DFT results

gas-phase formation of SiCl$_3$CH$_3$ and AlH(CH$_3$)$_2$ from SiHCl$_3$ and Al(CH$_3$)$_3$ via ligand exchange
functional: CCSD(T)//ωB97X-D3(BJ)
remark: not checked against measurements
heat of reaction ΔH at 298 K: -17.3 kJ/mol

gas-phase ligand exchange Al(N(CH3)2)3 + Al(CH3)3 → Al(N(CH3)2)2(CH3) + Al(N(CH3)2)(CH3)2
functional: ωB97M-V//ωB97X-D3(BJ)
remark: not checked against measurements
heat of reaction ΔH at 298 K: -18.4 kJ/mol
reaction free energy ΔG at 100 °C and 1 bar: -25.3 kJ/mol
reaction free energy ΔG at 200 °C and 1 bar: -27.4 kJ/mol
reaction free energy ΔG at 300 °C and 1 bar: -29.6 kJ/mol
reaction free energy ΔG at 400 °C and 1 bar: -31.8 kJ/mol

gas-phase reaction HN(CH3)2 + Si(NH2)(OSiH3)3 → NH3 + Si(OSiH3)3(N(CH3)2), second reactant: a molecular model of an amino group on oxide; surface modeled: silicon oxynitride
functional: r2SCAN-D4//ωB97X-D3(BJ)
remark: not checked against measurements
heat of reaction ΔH at 298 K: -3.3 kJ/mol

gas-phase reaction Sn(OMe)4 + HF → SnF(OMe)3 + MeOH
functional: ωB97M(2)//PBE0-D3(BJ)
remark: not checked against measurements
heat of reaction at 298 K (ΔH, negative if exothermic): -31.3 kJ/mol

gas-phase formation of TiClF$_3$ and HF from TiF$_4$ and HCl by protonolysis
functional: ωB97M-V//ωB97X-D3(BJ)
remark: this method missed its lab check on transition metals' reaction enthalpies
heat of reaction ΔH at 298 K: 31.2 kJ/mol
reaction free energy ΔG at 100 °C and 1 bar: 27.7 kJ/mol
reaction free energy ΔG at 200 °C and 1 bar: 26.8 kJ/mol
reaction free energy ΔG at 300 °C and 1 bar: 25.8 kJ/mol
reaction free energy ΔG at 400 °C and 1 bar: 24.8 kJ/mol

the gas-phase reaction As(iPr)3 → AsH(iPr)2 + propene
functional: r2SCAN-D4//PBE0-D3(BJ)
remark: not checked against measurements
heat of reaction at 298 K (ΔH, negative if exothermic): 87.7 kJ/mol

gas-phase reaction Co(iPr-dad)2 → Co(iPr-dad) + iPr-dad, iPr-dad: 1,4-diisopropyl-1,4-diazabutadiene
functional: ωB97M(2)//PBE0-D3(BJ)
remark: not checked against measurements; a ground state's spin is unsure
ΔH$_{rxn}$ at 298 K: 297.1 kJ/mol

the gas-phase reaction TiCp(OMe)3 + H2 → TiCpH(OMe)2 + MeOH
functional: PBE0-D3(BJ)
remark: not checked against measurements
heat of reaction at 298 K (ΔH, negative if exothermic): 108.6 kJ/mol
reaction entropy at 298 K and 1 bar: 36 J/(mol K)

gas-phase reaction SiH3(NEt2) + NH3 → SiH2(NH2)(NEt2) + H2
functional: PBE0-D3(BJ)
heat of reaction at 298 K (ΔH, negative if exothermic): -50.8 kJ/mol
reaction entropy at 298 K and 1 bar: -34 J/(mol K)

gas-phase reaction SiH2Cl2 → SiHCl + HCl
functional: optB88-vdW//PBE0-D3(BJ)
remark: not checked against measurements
ΔH$_{rxn}$ at 298 K: 266.1 kJ/mol

gas-phase reaction WF6 + Si(CH3)(OSiH3)3 → W(CH3)F5 + SiF(OSiH3)3, second reactant: a molecular model of a methyl; surface modeled: a low-k organosilicate
functional: r2SCAN-D4//ωB97X-D3(BJ)
remark: not checked against measurements
heat of reaction ΔH at 298 K: 33.6 kJ/mol

gas-phase formation of Ti(C$_2$H$_5$)Cl$_3$ and Al(C$_2$H$_5$)$_2$Cl from TiCl$_4$ and Al(C$_2$H$_5$)$_3$ via ligand exchange
functional: r2SCAN-D4//ωB97X-D3(BJ)
remark: not checked against measurements
heat of reaction ΔH at 298 K: -26.4 kJ/mol

gas-phase formation of SiHI$_2$CH$_3$ and AlH(CH$_3$)$_2$ from SiH$_2$I$_2$ and Al(CH$_3$)$_3$ via ligand exchange
functional: r2SCAN-D4//ωB97X-D3(BJ)
remark: not checked against measurements
heat of reaction ΔH at 298 K: -11.0 kJ/mol

gas-phase reaction Si3H8 → SiH3SiH2 + SiH3
functional: optB88-vdW//PBE0-D3(BJ)
remark: not checked against measurements
ΔH$_{rxn}$ at 298 K: 294.6 kJ/mol

the gas-phase reaction SiMe3Cl + HF → SiMe2FCl + CH4
functional: r2SCAN-D4//PBE0-D3(BJ)
heat of reaction at 298 K (ΔH, negative if exothermic): -150.6 kJ/mol

gas-phase reaction SnH3(OiPr) → SnH2 + iPrOH
functional: PBE0-D3(BJ)
remark: not checked against measurements
heat of reaction at 298 K (ΔH, negative if exothermic): 92.6 kJ/mol
reaction entropy at 298 K and 1 bar: 154 J/(mol K)

gas-phase reaction Nb(NtBu)(NEt2)3 + SiH4 → Nb(NtBu)H(NEt2)2 + SiH3(NEt2)
functional: ωB97M(2)//PBE0-D3(BJ)
remark: not checked against measurements
heat of reaction at 298 K (ΔH, negative if exothermic): 49.7 kJ/mol

silylation channel of the gas-phase HfCl$_4$ + SiH$_4$ reaction leading to Hf(SiH$_3$)Cl$_3$ + HCl
functional: r2SCAN-D4//ωB97X-D3(BJ)
remark: not checked against measurements
heat of reaction ΔH at 298 K: 203.3 kJ/mol

the gas-phase reaction Ru(MeCp)(dmpd) + H2 → Ru(MeCp)H + Hdmpd, dmpd: 2,4-dimethylpentadienyl
functional: CCSD(T)//PBE0-D3(BJ)
remark: not checked against measurements
heat of reaction at 298 K (ΔH, negative if exothermic): 293.3 kJ/mol

gas-phase reaction SbEt3 → SbHEt2 + C2H4
functional: CCSD(T)//PBE0-D3(BJ)
remark: not checked against measurements
heat of reaction at 298 K (ΔH, negative if exothermic): 107.2 kJ/mol

gas-phase reaction MoOF3 + H2 → Mo(O)HF2 + HF
functional: ωB97M-V//PBE0-D3(BJ)
remark: not checked against measurements
heat of reaction at 298 K (ΔH, negative if exothermic): 65.4 kJ/mol
reaction free energy at 298 K and 1 bar: 61 kJ/mol
reaction free energy at 500 K and 1 bar: 57 kJ/mol
reaction free energy at 700 K and 1 bar: 54 kJ/mol

gas-phase reaction HfCpCl3 + cyclo[OSiH2OSiH2] → Hf(OSiH2OSiH2(cyclo[CHCHCHCHCH]))Cl3, second reactant: a molecular model of a siloxane ring of two Si; surface modeled: silica
functional: PW6B95-D3(BJ)//ωB97X-D3(BJ)
remark: not checked against measurements
heat of reaction ΔH at 298 K: -39.2 kJ/mol

the gas-phase reaction WF6 + Si(O)(OSiH3)2 → W(OSiF(OSiH3)2)F5, second reactant: a molecular model of a silanone, which is an Si=O; surface modeled: silica
functional: ωB97M-V//ωB97X-D3(BJ)
remark: not checked against measurements
heat of reaction ΔH at 298 K: -344.3 kJ/mol
reaction free energy ΔG at 100 °C and 1 bar: -282.4 kJ/mol
reaction free energy ΔG at 200 °C and 1 bar: -265.1 kJ/mol
reaction free energy ΔG at 300 °C and 1 bar: -248.0 kJ/mol
reaction free energy ΔG at 400 °C and 1 bar: -230.9 kJ/mol

homogeneous gas reaction in which Ru(CO)$_4$ oxidatively adds CH$_3$CH$_2$I to afford Ru(C$_2$H$_5$)I(CO)$_4$
functional: PW6B95-D3(BJ)//ωB97X-D3(BJ)
remark: the same calculation in ωB97M-V missed its lab check on transition metals' reaction enthalpies
heat of reaction ΔH at 298 K: -140.0 kJ/mol

gas-phase reaction Ga(tBu)3 + HF → Ga(tBu)2F + isobutane
functional: CCSD(T)//PBE0-D3(BJ)
heat of reaction at 298 K (ΔH, negative if exothermic): -138.8 kJ/mol

the gas-phase reaction Al(C2H5)2Br → Al(C2H5)Br + C2H5
functional: optB88-vdW//PBE0-D3(BJ)
remark: not checked against measurements
ΔH$_{rxn}$ at 298 K: 293.8 kJ/mol

gas-phase reaction HF → F + H
functional: CCSD(T)//PBE0-D3(BJ)
remark: not checked against measurements
ΔH$_{rxn}$ at 298 K: 566.2 kJ/mol

gas-phase reaction ZnF2 + NH3 → ZnF(NH2) + HF
functional: CCSD(T)//PBE0-D3(BJ)
remark: not checked against measurements
heat of reaction at 298 K (ΔH, negative if exothermic): 30.9 kJ/mol

the gas-phase reaction TaI4 → TaI3 + I
functional: PBE0-D3(BJ)
remark: not checked against measurements
ΔH$_{rxn}$ at 298 K: 301.3 kJ/mol
reaction entropy at 298 K and 1 bar: 149 J/(mol K)

gas-phase ligand-exchange reaction RuCl4 + BH3 → RuHCl3 + BH2Cl
functional: PW6B95-D3(BJ)//ωB97X-D3(BJ)
remark: not checked against measurements; a ground state's spin is unsure
heat of reaction ΔH at 298 K: -78.3 kJ/mol

the gas-phase reaction Pb(OEt)2 → Pb(OH)(OEt) + C2H4
functional: PBE0-D3(BJ)
remark: not checked against measurements
heat of reaction at 298 K (ΔH, negative if exothermic): 65.8 kJ/mol
reaction entropy at 298 K and 1 bar: 157 J/(mol K)

gas-phase reaction Al(C2H5)2I → Al(C2H5) + CH3CH2I
functional: r2SCAN+rVV10//PBE0-D3(BJ)
remark: not checked against measurements
ΔH$_{rxn}$ at 298 K: 318.6 kJ/mol